First-principles data

At the r2SCAN for the defects, against the other code's G0W0 band edges level, Tb3BiO6 (Ia-3, no. 206) shows a Fermi-level limit for hole doping measured upward from the one-shot GW valence band top of 0.78 eV and an E_CBM(G0W0) − EF at the n-type doping limit of 1.77 eV.

According to r²SCAN, LaCuSb(10-14) surface (P63/mmc, no. 194) has a work function φ of 3.19 eV.